formula  symmetry  case  method  remark  result
GeSi₂N₄  Pm  -2% biaxial strain in the (100) plane  PET-OMat-S (machine-learned potential)  -  elastic strain energy 11.92 meV per atom; average in-plane stress (σxx + σyy)/2 (tensile > 0) -8.613 GPa
TaS2  P63mc  -  PW91  doubtful  near-Fermi-level density of states (DOS, window half-width ≈ 0.4 eV) 0.624 states/eV per atom